{"compound": "CsKTi₂O₁₂I₂", "space_group": "C2", "system": "+0.8% equibiaxial strain in (001)", "method": "vdW-DF2", "calculated minimum direct band gap [eV]": 2.008}